HISS predicts that a Tc-for-Zn substitution in ZnO (zinc oxide) (overall spin moment 3 μB when the defect charge is +2, 4 μB when it is +1, metastable arrangement when it is +2) (remark: this method missed its lab check) has a (2+/+) defect level above the top of the valence band of 2.15 eV and a (2+/+) defect level below the bottom of the conduction band of 1.31 eV.
r2SCAN+rVV10//rev-vdW-DF2 predicts that the elementary step O₃* → O₂* + O* on CO-covered Ir(111) with 7.8 preadsorbed CO per nm² (simulation cell of 1.03 nm² in the surface plane) (remark: the same calculation in rev-vdW-DF2 missed its lab check on clean surfaces' barriers; the layer rearranges into a higher form than its reference, and a lower one may exist; no saddle, as the path falls straight to the products; the top lies below the separated reactants or products) has a height of the proposed path's energy maximum above the individually adsorbed products of 2.08 eV and an energy of the highest point on the proposed path relative to the gas-phase reactant of -2.85 eV.
transition-state theory with Eckart tunneling on CCSD(T)//ωB97X-D3(BJ) predicts that the gas-phase proton-transfer reaction GeClF₃ + HF → GeF₄ + HCl (remark: the same calculation in ωB97M-V missed its lab check on rates; its basis overbinds saddles with such heavy atoms, so the barrier is probably too low) has a base-10 logarithm of the limiting high-pressure rate constant k∞ in cm³ molecule⁻¹ s⁻¹ at 100 °C of -28.0, a base-10 logarithm of the limiting high-pressure rate constant k∞ in cm³ molecule⁻¹ s⁻¹ at 200 °C of -24.9, a base-10 logarithm of the limiting high-pressure rate constant k∞ in cm³ molecule⁻¹ s⁻¹ at 300 °C of -22.8 and a base-10 logarithm of the limiting high-pressure rate constant k∞ in cm³ molecule⁻¹ s⁻¹ at 400 °C of -21.3.
transition-state theory on HSE06-D3(BJ)//r2SCAN+rVV10 with a CCSD(T) cluster correction predicts that the etch step (*O)3Si(OCH3) + HF(g) + H2O(g) → (*O)2SiF(OCH3) + *OH + H2O(g) (HF breaking the Si-O back bond, with H2O as the proton's relay) on α-cristobalite SiO₂(101) with 4.9 OCH₃ per nm² (periodic slab with a lateral area of 1.63 nm²) (remark: r2SCAN+rVV10 missed its lab check on barriers) has a log10 of the rate constant in s⁻¹ for reaction from the adsorbed state at 25 °C of -14.7, a log10 of the rate constant in s⁻¹ for reaction from the adsorbed state at 250 °C of -3.6 and a log10 of the rate constant in s⁻¹ for reaction from the adsorbed state at 600 °C of 2.3.
HSE06 on r2SCAN+rVV10 geometries gives 2H-WSe₂ (P63/mmc) with 6.25% of the Se atoms replaced by Cl (2.0×10²¹ cm⁻³) (neutral dopants periodically arranged in the layered bulk, cell fixed to the undoped r2SCAN+rVV10 one, spin-orbit interaction omitted) (remark: not checked against measurements) a VBM shift upon doping, with host-core alignment of -0.087 eV, a retained spectral weight at the valence band maximum (VBM) of 96 %, a Cl contribution to the valence band maximum of 0.4 %, a shift of the conduction band minimum on doping, referenced to the host atomic cores of -0.256 eV, a remaining spectral weight at the bottom of the conduction band of 81 % and a projection of the CBM state onto Cl of 2.9 %.
HSE06 (relaxed in HSE06) predicts that nitrogen substituting for oxygen in amorphous indium gallium zinc oxide (In:Ga:Zn = 2:3:1) (oxygen position formerly bound to one gallium (1.98 Å) and three indium atoms (2.14, 2.20, 2.28 Å)) (remark: a learned potential made the glass; not checked against measurements, and a related check on crystals missed; one site in one model) has a U_eff of -1.87 eV.
r2SCAN+rVV10 predicts that SiMe3(NHSiMe3) adsorbed on bare β-Si3N4(0001) (molecular adsorption, coverage 0.67 nm⁻²) (remark: the surface is metastable, as it has a lower form; at best metastable, as a reacted form is lower in r2SCAN+rVV10) has a Bader charge on the adsorbate (net, positive for electron loss) of 0.05 e and an adsorption-induced vacuum level shift of -1.31 eV.
HSE06 ΔSCF on r2SCAN+rVV10 geometries predicts that a C atom (in C6H18N3Ti; bonded to 3 H and N; one of 6 alike) of the adsorbed product of the step O-H* + Ti(NMe2)4 → O-Ti(NMe2)3* + HNMe2 on (0001) face of SiC (4H polytype) bearing one OH per uppermost Si atom (adsorbed at an areal density of 1.02/nm²) (remark: its lab check passed, but had no case like this; an idealized termination; the product may have lower forms) has a BE(C 1s) relative to E_vac of the surface prior to adsorption (single-line experimental calibration) of 290.49 eV and a C 1s core-level shift with respect to the substrate line of 2.64 eV.
r2SCAN with a full core hole gives an O atom (neighbours Ga at 1.85 Å (which has 4 O), Ga at 1.90 Å (5 O), In at 2.10 Å (6 O); 2.37 Å from the defect) at an O vacancy (charge +2; the missing O was bonded to 1 In and 2 Ga; nearest metals In at 2.3 Å, Ga at 2.5 Å, Ga at 2.9 Å, Ga at 3.1 Å and Ga at 3.3 Å) in amorphous In-Ga oxide (In:Ga = 1:5) (1 eV broadening, energy scale calibrated to ZnO's measured peak) (remark: such values missed their lab check; a learned potential made the glass; includes a lasting rearrangement of the glass) a location of the 5th of 5 maxima in the O K-edge absorption cross-section of 543.2 eV.
PBEsol on HSE06 geometries gives gold substituting for titanium (Au_Ti) in tetragonal STO in I4/mcm (charge 0, spin 1/2, about C1 symmetry, nucleus: O with 1 Ti at 1.83 Å, 1 Au at 2.15 Å and 3 Sr at 2.56 to 2.80 Å, 2.15 Å from the atom with the most spin) (remark: this charge is never the stable one; some of the distortion may be the host's own) a Fermi contact hyperfine coupling a_iso of ¹⁷O of -97.0 MHz, an axial component of the ¹⁷O hyperfine tensor, (A∥ − A_iso)/2 of -26.5 MHz, a ¹⁷O nuclear quadrupole coupling e²Qq/h of -3.89 MHz and a Voronoi spin population of the atom of 0.171 electrons.
r2SCAN gives an N-vacancy center plus extra H in the near-interface region of the Si₃N₄/Si(001) structure (z = 3.7 Å into amorphous Si₃N₄, with z = 0 at interface 1) (remark: one site in one model; one charge is only metastable; the glass itself may hold the carrier; the passivant doesn't stay bonded at the defect; its depth differs with its charge; the same calculation in HSE06 missed its lab check) an Et − Ev (+2/+1), Si of -0.11 eV, an Et − Ev (+2/0), Si of -0.36 eV and an Et − Ev (+1/0), Si of -0.62 eV.
BEEF-vdW on rescaled rev-vdW-DF2 geometries predicts that substitutional Pd at the Co site 0.1 Å below the Co/Si-terminated CoSi(100) surface (remark: the same calculation in rev-vdW-DF2 missed its lab check on pure metals; the clean slab may be magnetic) has a Pd_Co defect formation energy (μ_Pd from solid Pd, μ_Co from ferromagnetic bulk Co) of -0.55 eV.
LC-ωPBE-D3(BJ)/SMD//B3LYP-D4 predicts that the cleavage of the In–Sb bond by H₃PO₄ in water for the In(OH)₂(H₂O)-SbH₂ cluster model of InSb (1 M etchant, 3 more waters treated explicitly, bond from the metal to the incoming group forms first) (remark: this method missed its lab check; includes the metal's uptake of water; the metal may hold too few waters) has a Gibbs free energy change from the separated reactants to the product complex at 25 °C of -16.1 kJ mol⁻¹.
r2SCAN on rescaled PBEsol geometries gives a free-standing (0001) slab, 0.79 nm thick, of cobalt (Co) in P6₃/mmc (4 layers of atoms, upper face decorated with ordered hydrogen adatoms (9.6 nm⁻²), J ∥ [11-20], T = 300 K) (remark: not checked against measurements) a Sharvin conductance per unit width with EF shifted by -0.2 eV of 8.59 G₀/nm, a Sharvin conductance per unit width with EF shifted by -0.1 eV of 8.01 G₀/nm, a Sharvin conductance per unit width with EF shifted by +0.1 eV of 8.20 G₀/nm and a Sharvin conductance per unit width with EF shifted by +0.2 eV of 9.66 G₀/nm.
r2SCAN+rVV10 predicts that monolayer MoTe₂ with an adsorbed Mo_2 cluster (unreacted adsorbed state) (remark: this method missed its lab check; the cluster lies on the sheet's other side; rests on an intact structure that is metastable against reacting with the surface) has a ΔE(upright or heaped − flat-lying) of -0.32 eV.
HSE06 on r2SCAN geometries gives an O atom (bonded to 2 Ga and 1 Zn; 2.88 Å from the defect) at an O vacancy holding one H (charge -1; as H on metal; the missing O was bonded to 2 Ga and 1 Zn; nearest metals Ga at 1.2 Å, Ga at 1.8 Å, Zn at 2.1 Å, Ga at 3.4 Å and Ga at 3.7 Å) in Ga-Zn-O in the amorphous phase (Ga:Zn at. ratio 1:1) (remark: such values missed their lab check; a learned potential made the glass; metals trap two of the electrons) a C_Q(¹⁷O) of 5.02 MHz.
rev-vdW-DF2//r2SCAN+rVV10 predicts that the etch step Cl(g) → Cl (on the site's own Si), with the surface's Ge-Si parted (the first reaction of Cl• near the Si-Si back bond of (*Ge)(*Si)SiCl2; once the site has reacted with 1 Cl2; Ge in place of one of the site's Si neighbours) on Cl-Si(100) surface (2×1, 1 Cl on each dimer atom) (periodic slab with a lateral area of 1.18 nm²) (remark: r2SCAN+rVV10 missed its lab check on barriers; another bond may react more easily; includes the strain of a crowded layer; semilocal DFT tends to lower or remove radicals' barriers) has a ΔE‡ relative to the adsorbed reactants of 0.01 eV and a reverse activation energy of 1.95 eV.
r2SCAN gives Cl bound to the Zr vacancy in zirconium disilicide (ZrSi₂) in Cmcm (V_Zr-trapped Cl, 3 Zr/7 Si coordination, host Si relaxed away from lattice sites, V_Zr formation counted, Cl delivered by HCl with H₂ evolved, pure Zr reference) (remark: not checked against measurements) an energy of solution ΔE_sol (ZPE not included) of 6.19 eV and a heat of solution with zero-point correction of 6.18 eV.
r2SCAN+rVV10 gives the removal of one surface atom as NH3(g) on AlN(0001), with OH on three in four of the top Al atoms and H2O on the rest, after adsorbing 8.0 HF per nm² (1.00 nm² cell) (remark: not checked against measurements; a rebuilt layer, which a real surface needn't reach; an upper bound; the polar slab has an unscreened field; the starting surface has a lower form) a removal energy at the easiest site found, with any ligands taken from the surface of 2.29 eV.
rev-vdW-DF2 predicts that the reaction Mo(PhEt)2* + O* → Mo(cyclo[C(CHCH3)CHCHCHCHCH])(PhEt)* + OH* on Mo(321) precovered with 7.8 O per nm² (1.67 nm² cell, PhEt: ethylbenzene) (remark: this method missed its lab check on clean surfaces' barriers; the barrier may be far too high, as the path may not begin at the reactant's lowest pose; the clean surface was searched harder than the layer; only an estimate, as no saddle converged; it binds differently on the clean surface; the clean surface's cell may differ in width) has a change in transition-state energy from the clean surface, with both energies relative to the gas of 4.15 eV.
r2SCAN+rVV10 predicts that monoclinic P21/c ZrO₂ co-doped with Zn (6.25%) and Mo (6.25%) on the cation sublattice (no applied stress, one SQS realization with cell contents Zr₂₈Zn₂Mo₂O₆₄) has an effective coordination number (ECN) of Zn of 4.8, a mean interatomic distance from Zn to its bonded neighbors of 2.067 Å, an effective coordination number (ECN) of Zr of 6.6, a mean interatomic distance from Zr to its bonded neighbors of 2.137 Å, an effective coordination number (ECN) of Mo of 6.0 and a mean interatomic distance from Mo to its bonded neighbors of 1.952 Å.
HSE06 gives missing O atom near the interface of amorphous ZrO₂ with amorphous SiO₂ (d = 5.6 Å from interface 2 into a-SiO₂, local coordination 2 × Si, EF = EV (a-ZrO₂), μ ref. O₂ molecule) (remark: one site in one model; includes a wider rearrangement of the stack; not converged with the cell's size; not checked against measurements) a formation energy for a defect charge of +2 of -0.36 eV.
HSE06 predicts that a near-interface Ge vacancy, SiO₂ on relaxed (001) Si₀.₂₅Ge₀.₇₅ (6.1 Å from interface 2 on the Si₀.₂₅Ge₀.₇₅ side, at a site with 3 Ge and 1 Si nearest neighbours) (remark: one site in one model) has a spin-only total magnetic moment of the supercell, charge state 0 of 0.00 μB and a shortest distance between neighboring atoms across the vacancy, Si-Ge, charge state 0 of 3.04 Å.
ωB97X-D3(BJ) gives the gas-phase insertion WBr5 + SiHCl → W(SiHBrCl)Br4 (remark: the bond is only partly broken in the product) an interatomic distance of the former W–Br bond in the product of 2.81 Å, a Mayer bond order between the formerly bonded W and Br atoms in the product of 0.37, a length of the newly formed W–Si bond in the product of 2.49 Å, a W–Si Mayer bond order in the product (new bond) of 0.84, a length of the newly formed Si–Br bond in the product of 2.25 Å and a Si–Br Mayer bond order in the product (new bond) of 0.98.
r2SCAN gives the recoil ejection of Br from the surface of (110) surface of copper, initially bare, with 11.2 bromine atoms added per square nanometer (outermost surface Br, 2-fold coordinated to Cu, kicked straight out along the normal, lateral cell area 0.72 nm², 0 K) an average Br-Cu bond length to the surface before the kick of 2.33 Å, a Bader partial charge on the recoil bromine atom before it is kicked of -0.47 e and an avg. Bader charge (bonded Cu neighbors, pre-kick) of 0.59 e.
HSE06 predicts that a Si dangling bond (backed by two O and one Si) with P in place of the Si near the interface of SiO2 on Si(001) (model 2) (z = 0.9 Å into amorphous SiO₂, with z = 0 at interface 1) (remark: one site in one model; the defect moves or rebonds away from this site; not checked against measurements) has a passivation reaction energy (negative if exothermic) exchanging atoms with black P and Si (Fermi level at mid-gap of Si) of 1.93 eV.
optB88-vdW on rev-vdW-DF2 geometries predicts that an ordered monolayer of the phosphonic acid C12H11O3P (R-PO(OH)2 → RPO3H* + ½ H2, R = biphenyl-4-yl) on bare Ta(110) (4.35 molecules per nm², 2 per cell) (remark: not checked against measurements) has a reaction energy per molecule relative to the uncoated surface and gas-phase molecules (negative = favorable) of -3.94 eV.
r2SCAN ΔSCF on r2SCAN+rVV10 geometries gives a C atom (in C5H5; bonded to H and 2 C, and to Ti of the surface; one of 2 alike) of reacted NiCp2 (split into C5H5Ni (on N) and C5H5 (on Ti)) on pristine TiN (100) facet (adsorbed at an areal density of 0.86/nm²) (remark: not checked against measurements; other products may be lower) a work-function-corrected C 1s binding energy shift vs. C with 4 bonded H neighbours in CH₄ vapour (Φ of the adsorbate-free surface added) of -4.04 eV, an initial-state C 1s binding energy shift (vs. C bound to 4 H in gaseous CH₄, work function of the adsorbate-free surface added) of -0.54 eV and a final-state (FS) term of the C 1s CLS (ref. C bound to 4 H in CH₄ gas, adsorbate-free surface WF added) of -3.50 eV.
LDA predicts that Sr,Ta-codoped polar orthorhombic ZrO₂ (Pca2₁) with 6.25% Sr and 12.5% Ta on the cation sites (zero stress, single Zr₂₆Ta₄Sr₂O₆₄ SQS cell, homogeneous polarization switching with polar and spacer layers interchanged) (remark: not checked against measurements) has a reaction energy of polarization switching, E_final − E_initial, without dopant rearrangement of 4.9 meV per formula unit and a half of the polarisation reversal 2P_s along the c-axis of 51.6 μC/cm2.
HSE06 on r2SCAN+rVV10 geometries predicts that a bilayer of BiTeI (Te-Bi-I from the bottom) on BiTeI (I-Bi-Te from the bottom) in AcB CbA stacking (sites lettered from the bottom, anions in capitals) (remark: not checked against measurements) has a zone-center VBM energy with the top-side vacuum level set to zero of -6.061 eV, a wavefunction weight on layer 1 from the bottom at the valence band edge Ev of 50 %, a wavefunction weight on layer 2 from the bottom at the valence band edge Ev of 50 %, a zone-center conduction-band minimum (CBM) measured from the upper-surface vacuum level of -4.305 eV, a share of the CBM partial charge density in layer 1 from the bottom of 50 % and a share of the CBM partial charge density in layer 2 from the bottom of 50 %.
HSE06 predicts that an added S atom (bonded to 3 O at 1.47 to 1.59 Å; 0.9 Å into the amorphous Al2O3 from the interface) at an O vacancy with added S (charge +6; 0.9 Å into the amorphous Al2O3 from the interface) in a stack of bilayer of a-Al₂O₃ on top of a-InGaZn₄O₇ (remark: one small model of the interface; includes a wider rearrangement of the stack; an unsure alignment; atoms move off their sites; the passivant doesn't stay bonded at the defect) has a ground-state IAO charge of S of 1.66 e.
HISS gives antisite boron on the nitrogen sublattice (B_N) in h-boron nitride (N↑ − N↓ equivalent to 1 μB at q = +1 and 0 μB at q = 0) (remark: one vibration describes it poorly; such values missed their lab check) a HR factor, q = +1, starting at the q = 0 geometry of 18, an effective harmonic phonon energy of the q = +1 potential energy curve in the +1/0 configuration coordinate diagram of 33 meV, a HR factor, q = 0, starting at the q = +1 geometry of 98, an effective harmonic phonon energy of the q = 0 potential energy curve in the +1/0 configuration coordinate diagram of 17 meV and an emission FWHM at 0 K for electron capture in charge state +1 of 0.39 eV.